With SevenNet-l3i5 (machine-learned potential), we obtain for neutral Mg on the Al site (Mg(Al)) (8-fold site) in Al2InMgSr (Imm2, no. 44) (25-atom cell, from the pure elements) an E_form of 0.20 eV.
Calculations on TiNi martensite with GGA-PBEsol yield a density of states within about 0.4 eV of the Fermi energy of 0.936 states/eV per atom.
With DD-RSH-CAM, we obtain for the neutral I self-interstitial (I(i)) in NiNaO6I (P312, no. 149) (27-atom cell) (remark: doubtful: the moment doesn't fit the electron count, so bands are partly filled on this k-mesh) a theoretical width of the largest electronic gap close to E_F of 0.672 eV, a theoretical electronic gap between occupied and empty levels of 0.000 eV, a total spin moment per cell of 2 Bohr magnetons and a largest local magnetic moment (spin contribution) of 1.560 Bohr magnetons.
Calculations on Al4AgIrSc2 (Pm, no. 6) with GGA-PBEsol yield a density of states within about 0.4 eV of the Fermi energy of 0.456 states/eV per atom.